Relaxed structures from a DFT study of Co(MeCp)2 adsorbed on α-cristobalite SiO2(101) with 4.9 single silanols per nm²

They can include metastable forms and reference structures, such as a clean host or a free molecule. Learned potentials proposed many of the starting structures, and made any amorphous part.

A slab (C12CoH30O64Si32, net moment 1 μB), relaxed in r2SCAN+rVV10 with the first 40 atoms held:
139
Lattice="12.8567 0 0 -2.0524 12.6918 0 0 0 29" pbc="T T F"
H 7.08 2.814 5
H 3.353 5.987 5
H -0.375 9.16 5
H 8.755 12.333 5
H 1.73 0.184 5.474
H 10.859 3.357 5.474
H 7.132 6.53 5.474
H 3.405 9.703 5.474
O 5.86 1.102 6.332
O 2.133 4.275 6.332
O 11.262 7.448 6.332
O 7.535 10.621 6.332
Si 6.589 2.542 6.355
Si 2.862 5.715 6.355
Si -0.866 8.888 6.355
Si 8.264 12.061 6.355
Si 2.254 0.294 6.843
O 9.267 0.518 6.773
Si 11.383 3.467 6.843
O 5.539 3.691 6.773
Si 7.656 6.64 6.843
O 1.812 6.864 6.773
Si 3.929 9.813 6.843
O 10.941 10.037 6.773
O 0 2.816 6.898
O 9.129 5.989 6.898
O 5.402 9.162 6.898
O 1.675 12.335 6.898
Si 5.232 0.017 7.345
O 2.383 1.84 7.29
Si 1.505 3.19 7.345
O 11.512 5.013 7.29
Si 10.634 6.363 7.345
O 7.785 8.186 7.29
Si 6.907 9.536 7.345
O 4.058 11.358 7.29
O 7.806 2.577 7.414
O 4.078 5.75 7.414
O 0.351 8.923 7.414
O 9.48 12.096 7.414
Si 1.654 8.068 7.848
Si 9.103 1.718 7.853
O 10.407 2.672 7.864
Si 5.378 4.891 7.853
O 6.679 5.848 7.864
O 2.953 9.024 7.862
Si 10.779 11.237 7.852
O -0.776 12.193 7.863
O 5.271 0.664 8.818
O 1.492 3.814 8.839
O 10.648 6.997 8.827
O 6.927 10.187 8.819
O 8.892 1.142 9.347
O 1.489 7.5 9.35
O 10.592 10.647 9.345
O 5.184 4.322 9.354
Si 4.568 0.438 10.243
O 9.175 5.34 10.245
O 5.462 8.522 10.218
O 1.69 11.737 10.21
O 0.029 2.212 10.324
Si 0.839 3.615 10.304
Si 9.965 6.755 10.264
Si 6.245 9.943 10.253
O 3.574 1.67 10.546
O 8.948 7.971 10.585
O 5.22 11.144 10.588
O -0.131 4.857 10.654
Si 9.365 1.343 10.883
Si 5.654 4.534 10.891
Si 1.941 7.761 10.882
Si 11.051 10.876 10.882
O 10.827 0.711 11.111
O 7.121 3.922 11.144
O -0.331 10.274 11.15
O 3.4 7.139 11.191
O 2.076 9.335 11.22
O -1.692 12.446 11.227
O 9.492 2.909 11.259
O 5.767 6.103 11.26
O 5.709 0.429 11.391
Si 12.361 1.115 11.404
O 2.019 3.609 11.416
Si 8.671 4.292 11.383
O 11.108 6.777 11.403
Si 4.961 7.494 11.373
O 7.401 9.96 11.385
Si 1.21 10.689 11.356
Si 3.345 2.743 11.739
Si 8.723 9.094 11.732
Si 4.983 12.262 11.739
O 8.302 0.569 11.83
O 4.599 3.762 11.846
Si -0.385 5.994 11.789
O 0.855 7.035 11.824
O 9.997 10.086 11.826
O 8.892 4.97 12.846
O 5.242 8.191 12.822
O 1.449 11.383 12.816
O 12.493 1.692 12.91
O 3.067 1.952 13.133
H 6.167 8.177 13.116
O 8.352 8.375 13.149
H 3.294 1.014 13.168
H 0.521 1.882 13.24
O -0.677 5.365 13.249
H 2.355 11.331 13.153
O 4.627 11.532 13.152
H 9.761 4.853 13.252
H 2.577 5.551 13.288
H 5.034 10.676 13.324
H 8.774 7.532 13.351
H 0.09 5.165 13.81
H 2.986 8.226 13.979
C 2.213 5.535 14.304
H 5.757 5.874 14.265
H 1.264 8.47 14.286
C 2.199 8.111 14.726
H 2.07 3.36 14.775
C 1.953 4.386 15.09
H 5.295 3.394 15.174
C 2.059 6.688 15.151
C 5.487 5.604 15.275
H 5.029 8.41 15.334
H 2.435 8.754 15.576
C 5.246 4.305 15.751
Co 3.502 5.443 15.96
C 5.219 6.532 16.348
C 5.386 8.012 16.284
C 1.572 4.827 16.409
C 1.586 6.238 16.424
H 6.442 8.283 16.382
C 4.841 4.412 17.13
H 4.841 8.505 17.09
H 1.315 4.181 17.234
H 1.362 6.873 17.268
C 4.908 5.775 17.513
H 4.571 3.585 17.768
H 4.663 6.184 18.481

A slab (C12CoH30O64Si32, net moment 1 μB), relaxed in r2SCAN+rVV10 with the first 40 atoms held:
139
Lattice="12.8567 0 0 -2.0524 12.6918 0 0 0 29" pbc="T T F"
H 7.08 2.814 5
H 3.353 5.987 5
H -0.375 9.16 5
H 8.755 12.333 5
H 1.73 0.184 5.474
H 10.859 3.357 5.474
H 7.132 6.53 5.474
H 3.405 9.703 5.474
O 5.86 1.102 6.332
O 2.133 4.275 6.332
O 11.262 7.448 6.332
O 7.535 10.621 6.332
Si 6.589 2.542 6.355
Si 2.862 5.715 6.355
Si -0.866 8.888 6.355
Si 8.264 12.061 6.355
Si 2.254 0.294 6.843
O 9.267 0.518 6.773
Si 11.383 3.467 6.843
O 5.539 3.691 6.773
Si 7.656 6.64 6.843
O 1.812 6.864 6.773
Si 3.929 9.813 6.843
O 10.941 10.037 6.773
O 0 2.816 6.898
O 9.129 5.989 6.898
O 5.402 9.162 6.898
O 1.675 12.335 6.898
Si 5.232 0.017 7.345
O 2.383 1.84 7.29
Si 1.505 3.19 7.345
O 11.512 5.013 7.29
Si 10.634 6.363 7.345
O 7.785 8.186 7.29
Si 6.907 9.536 7.345
O 4.058 11.358 7.29
O 7.806 2.577 7.414
O 4.078 5.75 7.414
O 0.351 8.923 7.414
O 9.48 12.096 7.414
Si 1.654 8.068 7.848
Si 9.103 1.718 7.853
O 10.407 2.672 7.864
Si 5.378 4.891 7.853
O 6.679 5.848 7.864
O 2.953 9.025 7.862
Si 10.779 11.237 7.852
O -0.776 12.193 7.863
O 5.272 0.664 8.818
O 1.492 3.813 8.839
O 10.648 6.997 8.827
O 6.927 10.188 8.819
O 8.892 1.142 9.347
O 1.49 7.5 9.35
O 10.591 10.647 9.345
O 5.183 4.323 9.354
Si 4.569 0.437 10.243
O 9.176 5.339 10.244
O 5.463 8.521 10.215
O 1.691 11.736 10.21
O 0.03 2.211 10.324
Si 0.84 3.613 10.304
Si 9.966 6.753 10.264
Si 6.245 9.942 10.253
O 3.574 1.669 10.547
O 8.948 7.969 10.586
O 5.221 11.143 10.587
O -0.13 4.856 10.655
Si 9.365 1.343 10.883
Si 5.654 4.533 10.891
Si 1.941 7.761 10.882
Si 11.051 10.875 10.882
O 10.827 0.71 11.11
O 7.121 3.921 11.142
O -0.331 10.274 11.149
O 3.4 7.139 11.191
O 2.077 9.335 11.22
O -1.693 12.445 11.228
O 9.491 2.908 11.26
O 5.767 6.102 11.261
O 5.709 0.428 11.391
Si 12.36 1.114 11.404
O 2.02 3.608 11.417
Si 8.671 4.291 11.382
O 11.109 6.775 11.403
Si 4.962 7.494 11.371
O 7.401 9.959 11.385
Si 1.21 10.689 11.355
Si 3.347 2.742 11.739
Si 8.723 9.092 11.732
Si 4.983 12.261 11.739
O 8.302 0.568 11.83
O 4.6 3.761 11.846
Si -0.385 5.993 11.79
O 0.855 7.034 11.824
O 9.997 10.084 11.825
O 8.891 4.972 12.845
O 5.244 8.194 12.819
O 1.448 11.384 12.815
O 12.492 1.692 12.91
O 3.069 1.951 13.134
H 6.168 8.178 13.115
O 8.352 8.373 13.148
H 3.293 1.012 13.166
H 0.519 1.882 13.241
O -0.675 5.364 13.25
H 2.354 11.331 13.153
O 4.628 11.529 13.151
H 9.758 4.852 13.253
H 2.567 5.548 13.279
H 8.769 7.527 13.347
H 5.034 10.672 13.321
H 0.093 5.16 13.81
H 3.013 8.221 13.981
H 5.761 5.871 14.212
C 2.217 5.532 14.3
H 1.293 8.469 14.292
C 2.228 8.107 14.73
H 2.062 3.357 14.766
H 5.304 3.379 15.088
C 1.958 4.382 15.086
C 5.504 5.586 15.222
C 2.083 6.684 15.153
H 5.053 8.393 15.336
H 2.468 8.748 15.579
C 5.268 4.28 15.681
Co 3.531 5.425 15.934
C 5.261 6.5 16.314
C 5.434 7.98 16.27
H 6.493 8.246 16.344
C 1.603 4.823 16.412
C 1.627 6.233 16.431
C 4.881 4.369 17.065
H 4.912 8.461 17.097
H 1.352 4.176 17.239
H 1.419 6.867 17.28
C 4.963 5.726 17.47
H 4.616 3.533 17.695
H 4.734 6.119 18.448
